crystal	symmetry	case	functional	remark	E_f [eV atom⁻¹]
Be2Cd2S3Te	R3m	-	revTPSS	doubtful: it includes the strain energy of another functional's geometry	-0.54
NiCuTe	P4/nmm	-	HSE06 hybrid DFT	-	-0.18
LiAgPb2I6	R3	-	DFT (PBEsol)	-	-0.81
Y3Ru2Au	P4/mmm	-	r2SCAN meta-GGA	-	-0.58
MgHg4STe4	Imm2	-	DFT (PBEsol)	-	-0.32
IrSbP	P21/c	-	r2SCAN+SOC	-	-0.63
HfRu2Sb	P4/mmm	-	r2SCAN meta-GGA	-	-0.48
Sc3Pd2Zn3	P-62m	-	rev-vdW-DF2	doubtful: it includes the strain energy of another functional's geometry	-0.61
Ti2MoPt	Fm-3m	-	DFT (PBEsol)	-	-0.67
Se4O9	R-3	-	OFR2	doubtful: it includes the strain energy of another functional's geometry	-0.51
Cd2Mg2S3Se	Pmm2	-	HSE06 hybrid DFT	-	-1.15
ScAuS2	R-3m	-	r2SCAN meta-GGA	-	-1.41
Zr4PdZn	P4/mmm	-	DFT (PBEsol)	-	-0.35
Ga3Al2N4P	Cm	-	HSE06 hybrid DFT	-	-0.75
Zr2Nb2Zn	I4/mmm	-	PET-OMAD-S (machine-learned potential)	-	-0.11
TaNb2Mn	Immm	-	r2SCAN+rVV10	-	0.01
Hf3MoRu2	P4/mmm	-	HSE06 hybrid DFT	-	-0.63
Rb3K3Hg3Te2Se	Imm2	-	BEEF-vdW	-	-0.80
CaCdPH	P63mc	-	SevenNet-0 (machine-learned potential)	-	-0.59
BaRh3Al2	P6/mmm	-	DFT-LDA	doubtful: it includes the strain energy of another functional's geometry	-0.68
aluminum orthoniobate (AlNbO4)	I-4m2	initial structure: I-4m2	SCAN+rVV10	-	-3.13
MnIrPtAl	F-43m	-	MACE-MPA-0 (machine-learned potential)	-	-0.64
NbVNi2	Imma	-	PET-OMat-S (machine-learned potential)	-	-0.12
SiC2N4	Pn-3m	-	r2SCAN meta-GGA	-	-0.24